At the transition-state theory with Eckart tunneling on PBE0-D3(BJ)//ωB97X-D3(BJ) level, the gas-phase abstraction pathway from Pt(CH<sub>3</sub>)<sub>2</sub>(CO)<sub>2</sub> + NH<sub>2</sub> to Pt(CH<sub>2</sub>)(CH<sub>3</sub>)(CO)<sub>2</sub> + NH<sub>3</sub> (remark: not checked against measurements) shows a log10 k at 100 °C (high-pressure limit, k in cm³ molecule⁻¹ s⁻¹) of -14.7, a log10 k at 200 °C (high-pressure limit, k in cm³ molecule⁻¹ s⁻¹) of -14.5, a log10 k at 300 °C (high-pressure limit, k in cm³ molecule⁻¹ s⁻¹) of -14.2 and a log10 k at 400 °C (high-pressure limit, k in cm³ molecule⁻¹ s⁻¹) of -14.0.
At the HSE06 ΔSCF on r2SCAN+rVV10 geometries level, a C atom (in C10H10Ni; bonded to H, 2 C and Ni; one of 8 alike) of reacted NiCp2 (inserted into a surface Si-Si bond) on Si(100)-(2×1), with one OH and one H on each dimer, and every OH on the same side of the row (coverage 0.85 per nm²) (remark: not checked against measurements; the surface is metastable, as it has a lower form; other products may be lower) shows a C 1s chemical shift referenced to the carbon atom bonded to 4 H in the free CH<sub>4</sub> molecule of -1.64 eV.
At the r2SCAN level, Pt_i in amorphous Hf<sub>41</sub>Si<sub>11</sub>N<sub>48</sub> (relaxed from the largest voids, mean over sites) (remark: a learned potential made the glass) shows a q<sub>Bader</sub>(Pt) at the lowest-barrier saddle point of -1.39 e, a Bader atomic volume of Pt at the saddle point of the lowest-barrier jump of 27.1 Å3, a magnetic moment of Pt at the saddle point of the lowest-barrier hop of 0 μ_B and a distance between Pt and the closest neighboring atom at the saddle point of the lowest-barrier jump of 2.31 Å.
According to rev-vdW-DF2, Ga-substituted ZrSi<sub>2</sub>(021) (Si-terminated, one Si → Ga, site depth 0.4 Å) (axes c < a < b) has a vertical position of Ga above the clean surface's outermost atoms of -0.29 Å, an off-site displacement of Ga of 0.12 Å, a r(Ga–nearest Si) of 2.61 Å, a r(Ga–nearest Zr) of 2.84 Å, an AIM atomic charge q_Ga of -0.26 e and a maximum host-atom displacement Δr<sub>max</sub> of 0.05 Å.
At the RPBE on rescaled r2SCAN geometries level, Ar bound to the Ru vacancy in ruthenia (No. 136) (Ar next to 6 O) (remark: not checked against measurements; run without spin, though r2SCAN would give the crystal moments; the small cell strains the interstitial, raising its energy) shows a binding energy of interstitial argon to the vacancy excluding ZPE (positive for attraction) of 4.28 eV and a zero-point-corrected vacancy binding energy E<sub>bind</sub> of interstitial Ar (ZPE from r2SCAN, positive when binding is favorable) of 4.29 eV.
According to PBEsol, the band of the Si-N stretch of NH bonded to Hf and Si (one mode per cell) at the reacting site after the step N-H* + Hf(NMe2)4 → N-Hf(NMe2)3* + HNMe2 on β-Si<sub>3</sub>N<sub>4</sub>(0001) surface terminated with 6.0 NH<sub>2</sub> and 6.0 NH per nm² (1.5 nm² cell) (remark: not checked against measurements; the product may have lower forms) has an infrared intensity per cell for polarization perpendicular to the surface of 82 km/mol.
According to HSE06, Y replacing Hf paired with C replacing O in monoclinic hafnium(IV) oxide (No. 14) (charge 0, spin 1/2, on the O site with 3 Hf at a mean 2.08 Å, about C1 symmetry, nucleus: O with 3 Hf at 2.06 to 2.09 Å, 2.76 Å from the atom with the most spin) has a ¹⁷O principal hyperfine coupling constant (smallest in magnitude) of -8.33 MHz, a principal component of A(¹⁷O) with the second-largest magnitude of -8.41 MHz, a principal component of A(¹⁷O) with the largest absolute value of -22.0 MHz and an A<sub>iso</sub>^core(¹⁷O) of 3.51 MHz.
At the rev-vdW-DF2 level, substitutional Mo at the Ti site 5.1 Å below the Si/Ti-terminated Ti<sub>5</sub>Si<sub>3</sub>(0001) surface shows a vertical position of Mo above the clean surface's outermost atoms of -5.11 Å, an off-site displacement of Mo of 0.13 Å, a r(Mo–nearest Si) of 2.57 Å, a r(Mo–nearest Ti) of 3.05 Å, an AIM atomic charge q_Mo of -0.14 e and a maximum host-atom displacement Δr<sub>max</sub> of 0.07 Å.